According to r2SCAN, trigonal TlTa(PO4)2 (space group P-3m1) has a field gradient Vzz (Tl) of 7.29 ×10²¹ V/m², a field gradient's asymmetry (Tl) of 0.00, a field gradient Vzz (Ta) of 2.20 ×10²¹ V/m², a field gradient's asymmetry (Ta) of 0.00, a quadrupole coupling size (Ta) of 169 MHz and a highest NQR line (Ta) of 36.2 MHz.

At the r2SCAN+rVV10 level, cubic Cs2HfI6 (space group Fm-3m) shows a field gradient Vzz (Cs) of 0.00 ×10²¹ V/m², a field gradient Vzz (Hf) of 0.00 ×10²¹ V/m², a field gradient Vzz (I) of 21.5 ×10²¹ V/m², a field gradient's asymmetry (I) of 0.00, a quadrupole coupling size (I) of 358 MHz and a highest NQR line (I) of 107 MHz.

At the r2SCAN level, orthorhombic Co5Ni3 (space group Cmmm) shows an elastic constant (C44) of 146 GPa, an elastic constant (C55) of 180 GPa and an elastic constant (C66) of 152 GPa.

At the r2SCAN+rVV10 level, monoclinic H3O2 (space group C2/c) shows an electron effective mass of 1.40 electron masses.

According to r2SCAN, hexagonal Y3ZnAl3Ge2 (space group P-62m) has a field gradient Vzz (Y) of 2.93 ×10²¹ V/m², a field gradient's asymmetry (Y) of 0.12, a field gradient Vzz (Zn) of -1.91 ×10²¹ V/m², a field gradient's asymmetry (Zn) of 0.00, a quadrupole coupling size (Zn) of 5.64 MHz and a highest NQR line (Zn) of 1.69 MHz.

At the r2SCAN level, hexagonal Dy2Mn12P7 (space group P-6) shows an electrons per atom (filled shells, Dy 5d) of 2.5, a band centre from the Fermi level (filled shells, Dy 5d) of -3.37 eV, an electrons per atom (filled shells, Mn 3d) of 5.8, a band centre from the Fermi level (filled shells, Mn 3d) of -2.77 eV, an electrons per atom (filled shells, P 3p) of 4.0 and a band centre from the Fermi level (filled shells, P 3p) of -4.79 eV.

According to r2SCAN, Sc6MgSb2 (space group P-62m) has a formation energy of -0.51 eV per atom.

According to r2SCAN, tetragonal Nb8PdGe2Sb4 (space group I-42m) has an absorption of a small sphere in water (400 to 700 nm) of 13 μm²/μm³ and an absorption of a small sphere in water (700 to 1350 nm) of 4.3 μm²/μm³.